Calculated properties

formula & space group & system & functional & result \\
\hline
TiTaNbAl & F-43m & on the lattice of TiTaMoAl & HSE03 & electronic DOS in a window of about ±0.2 eV centered on the Fermi energy 0.672 states/eV per atom; average v$_F$ 4.196 10⁵ m/s \\
PdZn3 & P63/mmc & - & r²SCAN+SOC & electronic DOS in a window of about ±0.2 eV centered on the Fermi energy 0.275 states/eV per atom \\
rhombohedral NiCoLa$_2$O$_6$ & R$\bar{3}$ & - & optB88-vdW+SOC & electronic DOS in a window of about ±0.2 eV centered on the Fermi energy 0.637 states/eV per atom; largest single-site spin moment (m$_{max}$) 0.966 μ_B; max. abs. orbital moment on a single atom 0.074 μ_B \\
hexagonal Zn$_2$Sc & P6/mmm & - & LDA & electronic DOS in a window of about ±0.2 eV centered on the Fermi energy 0.713 states/eV per atom; average v$_F$ 4.585 10⁵ m/s \\
MgLaNiSi2 & I-4m2 & - & PBEsol & electronic DOS in a window of about ±0.2 eV centered on the Fermi energy 0.291 states/eV per atom; G$_{VRH}$ 64.01 GPa; Hill Young's modulus E$_H$ 158.2 GPa; elastic stiffness coefficient c$_{11}$ 163.9 GPa; elastic stiffness coefficient c$_{12}$ 72.71 GPa; elastic stiffness coefficient c$_{13}$ 63.14 GPa \\
orthorhombic PdSb$_2$ & Pnnm & -2.4% axial strain in the [010] direction & HSE06 & electronic DOS in a window of about ±0.2 eV centered on the Fermi energy 0.306 states/eV per atom; E$_{strain}$ 7.070 meV per atom; σ (uniaxial, tension positive) -4.130 GPa \\
trigonal Ga$_2$C & P$\bar{3}$m1 & - & r²SCAN-L & electronic DOS in a window of about ±0.2 eV centered on the Fermi energy 0.203 states/eV per atom; average v$_F$ 8.690 10⁵ m/s \\
tetragonal Ag$_3$ScY$_2$ & P4/mmm & keeping the Y$_2$ScCu$_3$ lattice & HSE06 & electronic DOS in a window of about ±0.2 eV centered on the Fermi energy 0.493 states/eV per atom \\